We ran r2SCAN+rVV10 on NbGeSb (P4/nmm) and found that its elongation of the equilibrium shape is 1, its flatness of the equilibrium shape is 1.301, its share of the equilibrium shape on its main form of face is 24 %, its mean surface energy of the equilibrium shape is 1.54 J/m², its formation energy of a 5 nm particle is -0.175 eV per atom and its sphericity of the equilibrium shape is 0.94.

We ran r²SCAN on tetragonal LaVO4 (I41/amd) and found that its elongation of the equilibrium shape is 1.88, its flatness of the equilibrium shape is 1, its share of the equilibrium shape on its main form of face is 69 %, its mean surface energy of the equilibrium shape is 0.644 J/m², its formation energy of a 5 nm particle is -3.212 eV per atom and its sphericity of the equilibrium shape is 0.82.

When Hf3Al2 (P42/mnm) is calculated with r²SCAN, the elongation of the equilibrium shape is 1, the flatness of the equilibrium shape is 1.02, the share of the equilibrium shape on its main form of face is 26 %, the mean surface energy of the equilibrium shape is 1.99 J/m², the formation energy of a 5 nm particle is -0.081 eV per atom and the sphericity of the equilibrium shape is 0.98.

We ran r²SCAN on Mn5Ga6 (C2/m, #12) and found that its elongation of the equilibrium shape is 1.05, its flatness of the equilibrium shape is 1.01, its share of the equilibrium shape on its main form of face is 32 %, its mean surface energy of the equilibrium shape is 1.162 J/m², its formation energy of a 5 nm particle is -0.040 eV per atom and its sphericity of the equilibrium shape is 0.93.

When RbGdO2 (R-3m) is calculated with r²SCAN, the elongation of the equilibrium shape is 1, the flatness of the equilibrium shape is 1.094, the share of the equilibrium shape on its main form of face is 85 %, the mean surface energy of the equilibrium shape is 0.56 J/m², the formation energy of a 5 nm particle is -2.774 eV per atom and the sphericity of the equilibrium shape is 0.84.

When ErNiIn (P-62m) is calculated with r2SCAN+rVV10, the elongation of the equilibrium shape is 1, the flatness of the equilibrium shape is 1.06, the share of the equilibrium shape on its main form of face is 47 %, the mean surface energy of the equilibrium shape is 1.53 J/m², the formation energy of a 5 nm particle is -0.353 eV per atom and the sphericity of the equilibrium shape is 0.96.

We ran r²SCAN on magnesite (MgCO3) and found that its elongation of the equilibrium shape is 1, its flatness of the equilibrium shape is 1.48, its share of the equilibrium shape on its main form of face is 93 %, its mean surface energy of the equilibrium shape is 0.65 J/m², its formation energy of a 5 nm particle is -2.160 eV per atom and its sphericity of the equilibrium shape is 0.81.

When Lu2Se (P63/mmc) is calculated with r²SCAN (remark: with most of the surface rearranged), the elongation of the equilibrium shape is 1.21, the flatness of the equilibrium shape is 1, the share of the equilibrium shape on its main form of face is 64 %, the mean surface energy of the equilibrium shape is 0.92 J/m², the formation energy of a 5 nm particle is -0.987 eV per atom and the sphericity of the equilibrium shape is 0.93.